Compound  Symmetry  System  Theory  E_vac − EF [eV]
V₁₁Ir (001) surface  Immm  18.7 Å film  hybrid DFT (HSE06)  5.0